intermetallic CaMgMn2Bi4 in Pmm2 by LDA → magnetic moment 0.00 μ_B/atom
In2GaAlSe6 in P-6m2 by r²SCAN → volume per atom 24.6 Å³ per atom
magnesium silicon nitride in R3m by GGA-PBE (remark: doubtful: it includes the strain energy of another functional's geometry) → ΔEf -0.82 eV atom⁻¹
ordered In0.25Al0.75N in P3m1, biaxially strained by -1.5% in the (0001) plane, cell otherwise fixed by TASK → calculated bandgap energy 2.29 eV
Cd5SSe6Zn2 in R3m by GGA-PBEsol → ΔEf -0.59 eV atom⁻¹
zinc silicon nitride in R3m, under biaxial strain of +1.6% in the (0001) plane by LDA → volume per atom 10.5 Å³ per atom
intermetallic ScTaNb2Mn2 in Imm2, under biaxial strain of -3% in the (001) plane by GGA-PBEsol → mean density of states in a window of roughly ±0.2 eV centred on EF 0.684 states/eV per atom, strain energy per atom 19.05 meV atom⁻¹, direction-averaged in-plane stress σip (positive for tension) -6.475 GPa
Gd5Cu2In3 in Cmcm by PBE+U → volume per atom 26.3 Å³ per atom
VNbO4 (vanadium niobium oxide) in Cmmm, -3.6% [100] uniaxial strain by SevenNet-0 (machine-learned potential) → strain energy per atom 16.93 meV atom⁻¹, longitudinal stress in uniaxial tension (+) or compression (−) -13.05 GPa
GeO8Si2Sn in C2, +0.8% [100] uniaxial strain by r2SCAN+rVV10 → volume per atom 14.2 Å³ per atom
cubic zirconium oxysulfide by PET-OMAD-S (machine-learned potential) → polycrystalline shear modulus in the Voigt-Reuss-Hill approximation 51.76 GPa, Hill Young's modulus EH 137.8 GPa, stiffness matrix element C11 199.1 GPa, stiffness matrix element C12 105.2 GPa, stiffness matrix element C44 55.22 GPa, polycrystalline Poisson's ratio ν (Hill average) 0.332
Zr4In2BO in P-3m1, at 2 GPa by GGA-PBEsol → calculated bandgap energy 0.00 eV
ordered Mg0.625Cd0.375S in P-4, under uniaxial strain of +1% in the [100] direction, other dimensions fixed by SevenNet-0 (machine-learned potential) → strain energy per atom 0.513 meV atom⁻¹, longitudinal stress in uniaxial tension (+) or compression (−) 0.676 GPa
ordered Ge0.25Si0.75O2 in C2 by GW (G0W0@PBE) → calculated bandgap energy 8.17 eV
As3NS12Zr2 in Pm by r²SCAN → volume per atom 25.3 Å³ per atom
Ga2GeSiO7 in Cm by LDA → calculated minimum direct band gap 3.420 eV